DFT results

With r2SCAN with HSE06's shift, we obtain for a-Sb38As25Se37 (remark: a learned potential made the glass) a refractive index at 1550 nm of 4.077. With r2SCAN with HSE06's shift, we obtain for a-Ga10Te85S5 (remark: a learned potential made the glass) a refractive index at 1550 nm of 4.583. With r2SCAN with HSE06's shift, we obtain for a-Sb46Ge6Se48 (remark: a learned potential made the glass) a refractive index at 1550 nm of 3.765. Calculations on a-Ge24Ag19Se37S20 with r2SCAN with HSE06's shift (remark: a learned potential made the glass) yield a refractive index at 1550 nm of 2.750. With r2SCAN with HSE06's shift, we obtain for a-Si46Se54 (remark: a learned potential made the glass) a refractive index at 1550 nm of 2.437. With r2SCAN with HSE06's shift, we obtain for a-Ge46S40Te14 (remark: a learned potential made the glass) a refractive index at 1550 nm of 3.506. Calculations on amorphous As37Se63 with r2SCAN with HSE06's shift (remark: a learned potential made the glass) yield a refractive index at 1550 nm of 2.799. With r2SCAN with HSE06's shift, we obtain for amorphous Ge40Te39Se21 (remark: a learned potential made the glass) a refractive index at 1550 nm of 3.817. Calculations on a-Ge18Sb18Se64 with r2SCAN with HSE06's shift (remark: a learned potential made the glass) yield a refractive index at 1550 nm of 2.729. Calculations on a-As42Sb7S38Se13 with r2SCAN with HSE06's shift (remark: a learned potential made the glass) yield a refractive index at 1550 nm of 2.797.